Simulation summary

Cu5TaO6 (copper tantalum oxide) (space group C2/m, monoclinic)
functional: r2SCAN+U+rVV10
mean atomic volume: 11.8 A^3/atom

Se5TeW3 (space group P-62m, hexagonal)
functional: r2SCAN with spin-orbit coupling
r2SCAN+SOC band gap: 0.92 eV

Cs2UO4 (cesium uranium oxide) (space group I4/mmm, tetragonal)
functional: r2SCAN+rVV10
modulus of elasticity in shear: 26 GPa
Young modulus: 67 GPa

Mo2IrPt (space group Pmma)
functional: r2SCAN
calculated bandgap: 0.00 eV

CaLa2O12W2Y2 (space group C2/m, monoclinic)
functional: r2SCAN
formation enthalpy: -3.27 eV/atom

Cs18Br19 (space group P-1)
functional: r2SCAN+rVV10
mean atomic volume: 38.9 A^3/atom

Ti10O19 (titanium oxide) (space group C2/m, monoclinic)
functional: r2SCAN
modulus of elasticity in shear: 65 GPa
Young modulus: 175 GPa

AcCu3 (space group Pnma), (101) surface
functional: r2SCAN+rVV10
work function: 2.40 eV

BrI4KSn2 (space group P21/c, monoclinic)
functional: HSE06
calculated bandgap: 2.80 eV

CO5Sm2 (space group Pbcn, orthorhombic)
functional: r2SCAN (on a learned potential's structures, which DFT didn't relax again where its forces were small, with any size correction from that potential's own relaxations)
diffusion barrier of interstitial copper along the most favourable path: 0.77 eV

LiTa3Os4 intermetallic (space group I4/mmm, tetragonal)
functional: r2SCAN
formation enthalpy: -0.40 eV/atom

LaTa2O6 (lanthanum tantalum oxide) (space group R32, rhombohedral)
functional: r2SCAN
mean atomic volume: 13.7 A^3/atom

KYZnTe3 (space group Cmcm)
functional: HSE06
calculated bandgap: 2.08 eV

ordered Zn2Ga0.5Al0.5AsSe2 (space group C2, monoclinic)
functional: r2SCAN
crystal density: 5.00 g/cc
energy relative to the most stable decomposition products: 24 meV atom⁻¹
cohesive energy of the solid: 3.07 eV/atom

Y16MnGa15O48 (space group P-1)
functional: r2SCANh
calculated bandgap: 2.42 eV

La7Se10 (space group P-1)
functional: r2SCAN
modulus of elasticity in shear: 19 GPa
Young modulus: 50 GPa

Mn2Co5Ir13 intermetallic (space group P3m1, trigonal), (0001) facet, slab: large
functional: RPBE
RPBE-calculated nitrogen adsorption energy ΔE_N*: -0.49 eV
RPBE-calculated oxygen adsorption energy ΔE_O*: 0.59 eV
RPBE adsorption energy difference E_ads(N) − E_ads(O): -1.07 eV

CdCs2GeSe4 (space group I-42m, tetragonal)
functional: HSE06+D3
mean atomic volume: 30.5 A^3/atom

Hf3InNi4Sn3Ta (space group P-4m2, tetragonal), neutral V_{Ni} defect
functional: r2SCAN
vacancy-induced change in total magnetic moment: 0.00 μB

LiMg2BeGa3Te8 (space group P-4)
functional: the study of doping limits (r2SCAN, against HSE06's band edges)
p-type pinning level E_pin − E_VBM: 0.78 eV
n-type dopability limit below the conduction-band minimum (CBM): 0.94 eV
min(n-type doping limit below CBM, p-type doping limit above VBM): 0.78 eV

Cs2Ba2SrO4 (space group R3m)
functional: r2SCAN+rVV10
magnetization M: 0.00 Bohr magnetons per atom

BaLaNaO5Si (space group Ima2, orthorhombic)
functional: r2SCAN
crystal density: 5.18 g/cc
energy relative to the most stable decomposition products: 36 meV atom⁻¹
cohesive energy of the solid: 6.00 eV/atom

HfZr4Ge3 (hafnium zirconium germanide) (space group I4/mcm, tetragonal)
functional: r2SCAN
formation enthalpy: -0.80 eV/atom

Sb25Te12 (space group P-3m1, trigonal)
functional: r2SCAN+D4
mean atomic volume: 31.7 A^3/atom

CaIrGe2 (space group Cmcm)
functional: rev-vdW-DF2
crystal density: 8.29 g/cc
energy relative to the most stable decomposition products: 24 meV atom⁻¹
DOS at the Fermi level: 0.46 per eV per atom

Hg3Mg8MoSbTe11 (space group P1, triclinic)
functional: r2SCAN+rVV10
crystal density: 4.99 g/cc
energy relative to the most stable decomposition products: 159 meV atom⁻¹
cohesive energy of the solid: 2.79 eV/atom

Mg2Zn9GaSe12 (magnesium zinc gallium selenide) (space group Pm, monoclinic)
functional: HSEsol
calculated bandgap: 0.78 eV

La2Hf intermetallic (space group I4/mmm, tetragonal)
functional: r2SCAN+rVV10
magnetization M: 0.00 Bohr magnetons per atom

ordered BeTe0.25S0.75 (space group Pmn21, orthorhombic)
functional: r2SCAN
crystal density: 3.31 g/cc
energy relative to the most stable decomposition products: 69 meV atom⁻¹
cohesive energy of the solid: 4.25 eV/atom

ordered Mg0.25Hg0.25Zn0.5Se (space group I-42m, tetragonal)
functional: r2SCAN
high-frequency dielectric constant ε∞ (r2SCAN): 6.50

ordered Mg0.75Cd0.25Te (space group I-42m, tetragonal)
functional: r2SCAN+rVV10
magnetization M: 0.00 Bohr magnetons per atom

Cu3ILa4Si3 (space group P-6m2, hexagonal)
functional: r2SCAN
crystal density: 6.00 g/cc
energy relative to the most stable decomposition products: -3 meV atom⁻¹
cohesive energy of the solid: 4.70 eV/atom
DOS at the Fermi level: 0.64 per eV per atom